Computed values

Q: What does r2SCAN+rVV10 give for the cubic perovskite CsCdBr₃ (210) surface?
A: The surface energy σ is 0.3 J/m².

Q: What does r²SCAN give for the BaSr₇Al₁₂O₂₄Se₂ (112̄0) surface (R3m, no. 160)?
A: The surface energy σ is 1.2 J/m².

Task: estimate the r2SCAN+rVV10 result for the (40-1) surface of Cd2Sn2SbP3 (C2).
Answer: surface energy σ 0.7 J/m²

Q: What does r²SCAN give for the La₃Ru₂Sn₃ (041) surface (Cmcm, no. 63)?
A: The surface energy σ is 0.7 J/m².